{"formula": "SrGe2I6", "case": "neutral Ge(I) center (next to 1 Ge and 2 Sr) in a sheet, simulation box of 27 atoms", "xc": "DFT-r2SCAN", "total spin moment per cell [μ_B]": 3, "largest single-site spin moment (m_max) [μ_B]": 0.848}